Nb1 Te4 W1 (space group #187)
functional: rev-vdW-DF2
density of states within about 0.2 eV of the Fermi level: 0.546 states/eV per atom